Q: What does r2SCAN meta-GGA give for Mg₃RuPd₂Ge₃ [P6̄2m, No. 189]?
A: The DOS within ~0.4 eV of EF is 0.414 states/eV per atom.

Q: What does PET-OMAD-S (machine-learned potential) give for In substituting for Ag in MoPd9Ag2 [P4/mmm] (1 in 4)?
A: The ΔE_sub is -1.77 eV.

Task: estimate the DFT-LDA result for V₂CuGa (010) [P2₁/m, No. 11] (9.4 Å film) (remark: doubtful: it includes the strain energy of another functional's geometry).
Answer: surface energy γ 2.26 J/m^2

Task: estimate the PET-MAD-S 1.6 (machine-learned potential) result for Y₂Pt₂In [P4/mbm, No. 127] (remark: without LO-TO splitting).
Answer: maximum zone-center phonon frequency (no LO-TO splitting) 193 cm-1

Task: estimate the DFT-LDA result for a freestanding sheet of HfZr₂NbS₈ [C2/m, No. 12] (2 layers).
Answer: cleavage energy Ecl 0.30 J/m^2

Q: What does GAM give for ScV₄Ru₅ (101) [P4/mmm, No. 123] (11.8 Å film)?
A: The DOS within ~0.2 eV of EF is 0.931 states/eV per atom.

Q: What does HISS give for ordered In₀.₂₅Al₀.₇₅P (010) [Cm, No. 8] (7.9 Å film)?
A: The calculated energy band gap is 2.93 eV.

Q: What does HSE06 hybrid DFT give for VWGeSi₃ (110) [P4mm, No. 99] (6.8 Å film)?
A: The work function φ is 4.27 eV.

Q: What does HSE06 hybrid DFT give for a neutral Ti vacancy in Ti2AlC [R-3m] (28-atom cell)?
A: The DOS within ~0.4 eV of EF is 0.368 states/eV per atom.

Q: What does r2SCAN+rVV10 give for v_Pd× (12-fold site) in VPd₅As [P4/mmm, No. 123] (28-atom cell) (remark: doubtful)?
A: The total spin moment per cell is 7.961 μB.

Q: What does HSE06 hybrid DFT give for V_Mn× in MnPd₆In [P4/mmm, No. 123] (32-atom cell)?
A: The DOS within ~0.4 eV of EF is 0.505 states/eV per atom, the degree of spin polarisation around EF is -31.32 %, the total spin moment per cell is 17.33 μB and the largest local magnetic moment (spin contribution) is 4.458 μB.

Task: estimate the DFT (PBEsol) result for MgZr₃ [R3̄m, No. 166].
Answer: lowest zone-centre optic mode frequency (negative when imaginary) 65.92 cm-1